the Al + Mo system (two neutral atoms in free space) (lowest-lying state found, central collision (b = 0), energy in the centre-of-mass frame) was studied in scalar-relativistic CCSD(T) (remark: not checked against measurements), where its distance of closest approach (at 1000 eV) equals 0.511 Å and its distance of closest approach (at 3000 eV) equals 0.3394 Å.
Within optB88-vdW//rev-vdW-DF2, the Ir(CH2CHCH2)(CO)2* → Ir(CH2CHCH2)(CO)* + CO* step on the Si-terminated IrSi(011) surface, indexed with b < a < c (remark: the same calculation in rev-vdW-DF2 missed its lab check; the barrier may be too low, as DFT didn't follow the whole path) is found to have an activation barrier from the adsorbed reactant of 0.57 eV.
Within r2SCAN meta-GGA, the 24 In atoms in amorphous InGaZnO4 (a-InGaZnO4) (pristine structure from quench run 6) (remark: not checked against measurements; a learned potential made the glass) is found to have a mean initial-state In 1s binding-energy shift (of the 7 bonded to 5 O, relative to the mean of all) of 0.22 eV and a mean initial-state In 1s binding-energy shift (of the 16 bonded to 6 O, relative to the mean of all) of -0.13 eV.
SiCl2 on the bare ruthenium (0001) surface (coverage 0.99 per nm², reacted: split into SiCl (on Ru) and Cl (on Ru), 1 Si-Cl bond opened) was studied in vdW-DF2 (remark: the same calculation in r2SCAN+rVV10 missed its lab check; other products may be lower), where its reactive adsorption energy from the gas (negative if exothermic) equals -3.00 eV.
One Ar atom in non-crystalline Al2O3 (static geometry at the minimum-energy site of one simulation cell, centre 2.3 Å from the closest atom of the guest-free glass, closest contact Ar···Al = 2.47 Å) was studied in r2SCAN+rVV10 (remark: a learned potential made the glass), where its harmonic wavenumber of the guest with the glass held still (highest mode) equals 280 cm-1, its harmonic wavenumber of the guest with the glass held still (2nd highest mode) equals 210 cm-1 and its harmonic wavenumber of the guest with the glass held still (3rd highest mode) equals 120 cm-1.
Within ωB97M-V//ωB97X-D3(BJ), the gas-phase ligand exchange Pt(CH3)3Cp + AlH3 → PtH(CH3)2Cp + AlH2(CH3) (remark: not checked against measurements) is found to have a transition-state enthalpy at 298 K (relative to the separated reactants, singlet path, step 1 of 2) of 35.9 kJ/mol.
Within r2SCAN + T-matrix and Boltzmann transport, indium-site beryllium (Be_In) in InP (indium monophosphide) (-1 charge state, excluding phonon scattering by free carriers) (remark: this method missed its lab check on dopants that give free carriers; the defect's scattering is probably a little low) is found to have a threshold defect concentration (lowering the lattice thermal conductivity at 300 K by 10%) of 6.2e+18 cm⁻³ and a threshold defect concentration (lowering the lattice thermal conductivity at 300 K by 50%) of 8.4e+19 cm⁻³.
A Si atom (in C6H16NSi; bonded to 2 H and N, and to Si of the surface) of reacted SiH3(NiPr2) (split into C6H16NSi (on Si) and H (on Si)) on bare Si(100) p(2×2) surface with tilted dimers (surface coverage 0.85 nm⁻²) was studied in HSE06 ΔSCF on r2SCAN+rVV10 geometries (remark: its lab check passed, but had no case like this; other products may be lower), where its core-level Si 2p3/2 binding energy (from the vacuum level of the adsorbate-free surface, calibrated to one measured line) equals 106.13 eV and its core-level Si 2p3/2 binding-energy shift (relative to the substrate's own line) equals 1.84 eV.